We ran r2SCAN+rVV10 with HSE06 band edges on W on Mo's site in 2H-MoS2 (space group P63/mmc) (in the growth that favours it most, with chemical potentials relative to the elements of 0 eV for W and -0.23 eV for Mo) (remark: not checked against measurements) and found that its defect formation energy at the valence band maximum (q = 0) is -0.03 eV and its formation energy for E$_F$ in the middle of the band gap is -0.03 eV.
We ran ωB97M-V//ωB97X-D3(BJ) on the gas-phase dissociation FeCp(CO)2⁻ → Fe(CO)2 + Cp⁻ (remark: not checked against measurements; the double hybrid and the other functionals disagree) and found that its dissociation energy D_0 is 3.07 eV.
We ran r2SCAN+rVV10 on the etch step *NH + HBr(g) → Br (held as an anion, near the surface but with no covalent bond to it) + *NH-H (HBr splitting its H-Br bond) on TiN(111), with a full layer of NH in the places of the next N (periodic surface cell, 0.93 nm² in area) (remark: not checked against measurements) and found that its adsorption energy E$_{ads}$ prior to reaction, with negative values for exothermic adsorption is -0.37 eV and its energy change from the separated reactants to the product is -1.00 eV.
When the (50-52) twin boundary in WC-type TaN is calculated with DFT-PBEsol (remark: not checked against measurements; a lower structure may exist), the σ$_{GB}$ (grain boundary energy) is 2.853 J m⁻².
When fcc Ir(110) surface covered by a thin IrO$_2$ layer quenched from the melt (layer coverage 43 nm⁻², mean over 2 configurations, surface supercell area 125 Å²) is calculated with PBEsol+SOC + Boltzmann transport (remark: the same calculation in r2SCAN missed its lab check; a learned potential made the layer), the surface diffuseness 1 − p (0 = fully specular) is 0.815, the dρ/d(1/t) per surface in the thick-film limit, averaged over transport directions is 5.99 μΩ cm nm, the (ρ$_{film}$ − ρ$_0$)·t/2 for a thick film with two identical surfaces, j ∥ [1$\bar{1}$0] is 4.97 μΩ cm nm and the (ρ$_{film}$ − ρ$_0$)·t/2 for a thick film with two identical surfaces, j ∥ [001] is 7.01 μΩ cm nm.
We ran HSE06 on r2SCAN geometries on a Zn atom (bonded to 4 O; 3.05 Å from the defect) at an O vacancy holding one H (charge +1; as H on metal; the missing O was bonded to 1 In and 2 Zn; nearest metals Zn at 1.8 Å, In at 2.0 Å, Zn at 3.0 Å, Zn at 3.1 Å and Ga at 3.1 Å) in amorphous mixed oxide of indium, gallium and zinc in the atomic proportions 1:1:4 (remark: such values missed their lab check; a learned potential made the glass) and found that its C_Q(⁶⁷Zn) is 29.8 MHz.
When the gas-phase reaction of Ni(CO)$_3$ with Si$_2$H$_6$ giving the oxidative-addition product Ni(SiH$_3$)$_2$(CO)$_3$ is calculated with ωB97X-D3(BJ) (remark: the bond is only partly broken in the product), the product-state d_Si–Si of the scissile bond after cleavage is 2.67 Å, the Si–Si Mayer bond order in the product (cleaved bond) is 0.46, the r_Ni–Si (new bond, product geometry) is 2.31 Å and the net atomic charge of Ni in the product from Hirshfeld population analysis is -0.10 e.
When an isolated pair of neutral P and As atoms (lowest electronic state found, relative to the separate atoms) is calculated with scalar-relativistic CCSD(T) (remark: not checked against measurements), the interaction potential at an internuclear distance of 1.8 Å is -3.267 eV and the interaction potential at an internuclear distance of 2 Å is -4.105 eV.
We ran r2SCAN+rVV10 on the reaction BH3(g) + H* → BH2* + H2(g) (exchange with a surface group; the two bonds swap partners) at a surface Si atom on H-covered Si(001)-2×1, strained by +3.0% in its plane (2.51 nm² cell) (remark: not checked against measurements) and found that its E$_{ads}$ of the unreacted molecule (negative = bound) is -0.87 eV, its overall reaction energy, from separated reactants to separated products is -0.12 eV, its pre-desorption reaction energy, from separated reactants to adsorbed products is -0.16 eV and its energy cost of desorbing the gaseous product from the surface is 0.04 eV.
We ran PBEsol on r2SCAN+rVV10 geometries on the 8-formula-unit perovskite CaTiO$_3$ cell containing 2 Sc in place of Ti and 1 vacant O site (lowest-energy config. found, stress = 0, SG P1, pseudocubic a ≤ b ≤ c) (remark: not checked against measurements) and found that its average Born effective charge of Ca along the a axis is 2.43 e, its mean Born charge of calcium in the b direction is 2.45 e, its average dynamical effective charge of calcium in the c direction is 2.50 e, its average Born effective charge of Sc along the a axis is 4.64 e, its mean Born charge of scandium in the b direction is 4.54 e and its average dynamical effective charge of scandium in the c direction is 4.94 e.
When SiH$_3$ adsorbed on the Cl-precovered Si-terminated C54-TiSi$_2$(111) surface (10.3 Cl/nm²) (slab area 1.36 × 10⁻¹⁴ cm² per cell) is calculated with RPBE//rev-vdW-DF2 (remark: the same calculation in rev-vdW-DF2 missed its lab check on clean surfaces; the surface itself rearranges; the layer rearranges into a lower form than its reference; the layer has a lower arrangement that the search missed; may include a further rebuilding of the surface), the formation energy relative to SiH$_4$(g) and H$_2$(g) is 1.08 eV and the adsorption energy difference from the bare surface (positive if weaker) is 1.06 eV.
We ran optB88-vdW//rev-vdW-DF2 on SiOC(CF$_3$)(CHC(CF$_3$)(O)) adsorbed on the Cu(111) surface (remark: the same calculation in rev-vdW-DF2 missed its lab check; some starts fell apart, so it may be short-lived) and found that its formation energy relative to H$_2$O(g), CH$_4$(g), SiH$_4$(g), HF(g) and H$_2$(g) is 9.00 eV.